{"compound": "CoMnAsO6", "space_group": "No. 15", "method": "r2SCAN+U", "Bader partial charge averaged over Co sites [e]": 1.81, "Bader partial charge averaged over Mn sites [e]": 2.02, "Bader partial charge averaged over As sites [e]": 2.89, "Bader partial charge averaged over O sites [e]": -1.12}
{"compound": "Cs2Ge2S5", "space_group": "C2/c", "method": "r2SCAN with spin–orbit coupling", "valence-band spin-splitting energy [meV]": 0.00, "linear spin-splitting coefficient for holes [eV Å]": 0.00, "conduction-band spin splitting Δ_c [meV]": 0.00, "conduction band spin splitting parameter α_c [eV Å]": 0.00}
{"compound": "LiAgBaF6", "space_group": "P312", "method": "r2SCAN", "maximum integrated spin magnetization within an atomic sphere [μB]": 0.96}
{"compound": "TlHoGeBr6", "space_group": "No. 149", "method": "r2SCAN+rVV10 shifted to the HSE06 gap", "remark": "4f levels left out", "direct-transition absorption onset at α = 1 × 10⁴ cm⁻¹ [eV]": 4.19, "calculated energy difference ΔE (absorption onset minus band gap) [eV]": 0.24, "direct-transition absorption onset at α = 10 × 10⁴ cm⁻¹ [eV]": 4.21, "linear absorption coefficient (direct transitions, 589 nm) [per μm]": 0.00, "maximum theoretical PV efficiency for a 0.5-micrometer-thick absorber (direct absorption only) [%]": 0.0}
{"compound": "Y2RhGeSi", "space_group": "C2/m", "method": "r2SCAN", "elastic modulus c11 [GPa]": 180, "elastic modulus c12 [GPa]": 76.2, "elastic modulus c13 [GPa]": 51.3, "elastic modulus c22 [GPa]": 200, "elastic modulus c23 [GPa]": 61.7, "elastic modulus c33 [GPa]": 188}
{"compound": "KPd2Sb2", "space_group": "C2/m", "method": "r2SCAN+rVV10", "formation energy from the elements [eV per atom]": -0.51}
{"compound": "BiTi2Se6", "space_group": "No. 12", "method": "r2SCAN+rVV10", "per-atom electron population of the occupied Ti(3d) states": 2.6, "occupied Ti 3d band centre relative to E_F [eV]": -2.47, "per-atom electron population of the occupied Bi(6s) states": 1.9, "occupied Bi 6s band centre relative to E_F [eV]": -10.47, "per-atom electron population of the occupied Bi(6p) states": 2.4, "per-atom electron population of the occupied Se(4p) states": 4.5}
{"compound": "(C4H4N2)(C2I2F4)", "space_group": "No. 2", "method": "r2SCAN+rVV10", "elastic modulus c24 [GPa]": -7.7, "elastic modulus c25 [GPa]": -7.5, "elastic modulus c26 [GPa]": 9.2, "elastic modulus c34 [GPa]": -1.7, "elastic modulus c35 [GPa]": -1.0, "elastic modulus c36 [GPa]": 3.8}
{"compound": "MgCoCr4O8", "space_group": "No. 119", "method": "r2SCAN+U", "elastic modulus c11 [GPa]": 315, "elastic modulus c12 [GPa]": 114, "elastic modulus c13 [GPa]": 154, "elastic modulus c33 [GPa]": 257, "elastic modulus c44 [GPa]": 93.7, "elastic modulus c66 [GPa]": 54.9}
{"compound": "V5Mo3", "space_group": "No. 123", "method": "r2SCAN", "N_3d(E_F) of V in states/(eV·V atom)": 1.04, "N_4d(E_F) of Mo in states/(eV·Mo atom)": 0.66}
{"compound": "CuTi4N2S", "space_group": "No. 187", "method": "r2SCAN", "closest Ti–N contact distance [Å]": 2.08, "closest Ti–S contact distance [Å]": 2.46, "closest Cu–Ti contact distance [Å]": 2.69}
{"compound": "AgGa3(BO3)4", "space_group": "No. 155", "method": "r2SCAN", "N_4d(E_F) of Ag in states/(eV·Ag atom)": 0.45, "N_4s(E_F) of Ga in states/(eV·Ga atom)": 0.002, "N_4p(E_F) of Ga in states/(eV·Ga atom)": 0.004, "N_2p(E_F) of B in states/(eV·B atom)": 0.003, "N_2p(E_F) of O in states/(eV·O atom)": 0.14}
{"compound": "Cs2UBr2Cl4", "space_group": "I4/mmm", "method": "r2SCAN+U shifted to the HSE06 gap", "n(E ⊥ c) at 589 nm": 1.73, "RI at 589 nm (along c)": 1.75}
{"compound": "Li3TbDy2Se6", "space_group": "No. 12", "method": "r2SCAN", "m_e*[010] [m_e]": 0.41, "m_e* along a [m_e]": 0.41, "electron effective mass perpendicular to the ab plane [m_e]": 0.54}
{"compound": "MoAs2 (molybdenum diarsenide)", "space_group": "No. 12", "method": "r2SCAN", "per-atom electron population of the occupied Mo(4d) states": 5.4, "occupied Mo 4d band centre relative to E_F [eV]": -3.09, "per-atom electron population of the occupied As(4s) states": 1.6, "occupied As 4s band centre relative to E_F [eV]": -11.75, "per-atom electron population of the occupied As(4p) states": 3.3, "occupied As 4p band centre relative to E_F [eV]": -4.29}
{"compound": "Sc3RuGa3Si2", "space_group": "No. 189", "method": "r2SCAN", "unscreened plasma frequency [eV]": 2.49, "v_F,rms [×10⁵ m/s]": 4.13, "figure of merit ρ_0λ [×10⁻¹⁶ Ω m²]": 33.6, "plasma frequency along the direction where it is lowest [eV]": 2.27, "max. plasma freq. [eV]": 2.88, "resistivity × MFP along the best axis [×10⁻¹⁶ Ω m²]": 25.0}